Calculations on the etch step (*GeH)(*Si)2Si(OH) + H2O(g) → (*GeH)(*Si)Si(OH)2 + *SiH (H2O breaking the Si-Si back bond) on Si0.5Ge0.5(100) surface whose Si–Ge dimers bear OH on the Si end and H on the Ge end, on alternate sides of the row (site Si initially bonded to O (1.66 Å), Si (2.35 Å), Si (2.37 Å) and Ge (2.47 Å), 1.22 nm² cell) with ωB97M-V//r²SCAN+rVV10 (remark: not checked against measurements; one random arrangement of the alloy) yield a binding energy of the reactant on the surface before reaction (negative if bound) of -0.62 eV, an energy of the product relative to the separated reactants of -0.66 eV and a product energy relative to the isolated reactants, at the most favourable site found of -0.71 eV.

Calculations on the etch step (*O)3Si(OH) + H2O(g) → (*O)2Si(OH)2 + *OH (H2O breaking the Si-O back bond) on α-quartz SiO2(10-10) surface with 7.6 vicinal Si-OH groups per nm² (cell area 1.31 nm²) with HSE06-D3(BJ)//r²SCAN+rVV10 with a CCSD(T) cluster correction (remark: not checked against measurements) yield an initial-state adsorption energy Ead (negative for binding) of -0.62 eV and an energy change on forming the product from the separated reactants of 0.20 eV.